With r2SCAN+rVV10, we obtain for the reaction O-Co(iPr-amd)* + N2H4 → O-Co(NHNH2)* + HiPr-amd (co-reactant's ligand exchange; following O-H* + Co(iPr-amd)2 → O-Co(iPr-amd)* + HiPr-amd; the grafted Co is bonded to one O and one OH of the surface; iPr-amd = N,N'-diisopropylacetamidinato) on hydroxylated (101) surface of α-cristobalite SiO2, 4.9 OH nm⁻², all single silanols (1.63 nm² supercell) (remark: this method missed its lab check on barriers; the reference surface isn't in its lowest form; the reference surface relaxed to a lower form) an activation energy with respect to the adsorbed reactant of 0.40 eV, an apparent barrier referenced to separated reactants of -0.98 eV, a reverse barrier from the adsorbed products of 0.25 eV and an overall energy barrier including desorption (largest rise from any state to a later one) of 1.94 eV.